* In1 Pd3 in Pm-3m, no. 221: r2SCAN ρ_calc 11.27 g cm⁻³, ⟨dNN⟩ 2.828 Å, lattice parameter a 3.999 Å, average distance from the In site to its 12 nearest neighbors 2.828 Å
* Al3 As1 In1 Sb3 in Pm, no. 6: PET-MAD-S 1.6 (machine-learned potential) θD from the mean sound velocity 258.3 K